{"formula": "Fe4NiAl5", "sg": "P4/mmm", "xc": "r2SCAN", "remark": "doubtful: it relaxed to a cell whose proportions differ from the given one's by over 8%", "density of states within about 0.2 eV of the Fermi level [states/eV per atom]": 0.643, "spin polarisation near the Fermi level [%]": -39.01, "elastic constant C11 [GPa]": 98.16, "elastic constant C12 [GPa]": 195.1, "elastic constant C13 [GPa]": 58.73, "elastic constant C33 [GPa]": 236.1}